[SevenNet-l3i5 (machine-learned potential)] Se1 Te1 Ti1, two-dimensional structure: mean in-plane Young's modulus of the sheet = 34.29 N/m